DFT-r2SCAN gives trigonal CaMg<sub>5</sub>Se<sub>6</sub> [P31m] (remark: doubtful: the cell and its end members may not have kept one structure) a mixing enthalpy with respect to P63mc MgSe and P63mc CaSe of 32.23 meV per atom.

DFT-HSE06 predicts that orthorhombic CaMgSe<sub>2</sub> [Amm2] (remark: doubtful: the cell and its end members may not have kept one structure) has a mixing enthalpy with respect to P63mc MgSe and P63mc CaSe of 47.51 meV per atom.